Computed values

Al2CTa3 [P4132] was studied in DFT (r2SCAN), where its phonon energy below which half of the resistivity at 77 K lies equals 15 meV.
Zr3Rh2PdZn3 [P-62m] was studied in DFT (r2SCAN), where its phonon energy below which half of the resistivity at 77 K lies equals 12 meV.
Within DFT (r2SCAN), LaRh3Si2 [Imma] is found to have a phonon energy below which half of the resistivity at 77 K lies of 12 meV.
Within PBEsol + spin-orbit coupling, Al2BaIr [Cmcm] is found to have a phonon energy below which half of the resistivity at 77 K lies of 9.3 meV.
B4C3Ni4Y3 [I4/mmm] was studied in DFT (r2SCAN), where its phonon energy below which half of the resistivity at 77 K lies equals 19 meV.
Au5K [P6/mmm] was studied in DFT (r2SCAN), where its phonon energy below which half of the resistivity at 77 K lies equals 6.7 meV.
As6Ir7Mg4 [Im-3m] was studied in PBEsol + spin-orbit coupling, where its phonon energy below which half of the resistivity at 77 K lies equals 12 meV.
GeSbTe3 [R3m] was studied in DFT (r2SCAN), where its phonon energy below which half of the resistivity at 77 K lies equals 6.8 meV.
Within DFT (r2SCAN), AsTiZr [I4/mmm] is found to have a phonon energy below which half of the resistivity at 77 K lies of 19 meV.
Cu2ZrIn [Fm-3m] was studied in DFT (r2SCAN), where its phonon energy below which half of the resistivity at 77 K lies equals 10 meV.
Within PBEsol + spin-orbit coupling, PdPt2Sr2 [Immm] is found to have a phonon energy below which half of the resistivity at 77 K lies of 10 meV.
BaPd2P4 [I4/mmm] was studied in DFT (r2SCAN), where its phonon energy below which half of the resistivity at 77 K lies equals 9.2 meV.
Si10VW4 [I4/mmm] was studied in DFT (r2SCAN), where its phonon energy below which half of the resistivity at 77 K lies equals 19 meV.
Within DFT (r2SCAN), Y2Rh3Ga [R-3m] is found to have a phonon energy below which half of the resistivity at 77 K lies of 11 meV.
ZrSiS (zirconium silicon sulfide) [P4/nmm] was studied in DFT (r2SCAN), where its phonon energy below which half of the resistivity at 77 K lies equals 24 meV.
Within DFT (r2SCAN), InPtY [P-62m] is found to have a phonon energy below which half of the resistivity at 77 K lies of 11 meV.